- TS1 of the acid hydrolysis, with H₃O⁺ in aqueous solution, of the In-As bond linking In(OH)₂(H₂O) and AsH₂ in an InAs cluster model, 4 further explicit waters, etchant at 1 mol/L, hydrolysis; at this point: 3 H transfers: B3LYP-D4/C-PCM In-As distance (bond to the leaving group) 2.590 Å, magnitude of the imaginary frequency 1074 cm-1
- first transition structure for solution-phase (water) oxidation of the In–As linkage of In(OH)₂(H₂O)–AsH₂, a cluster model of InAs, by H₂O₂, 6 further explicit waters, etchant at 1 mol/L, multistep oxidation; at this point: In-O forms and 2 H transfers: B3LYP-D4/C-PCM In-As distance (bond to the leaving group) 2.614 Å, magnitude of the imaginary frequency 428 cm-1, In-O distance (forming bond) 2.521 Å, angle between the forming bond and the bond to the leaving group 169 degrees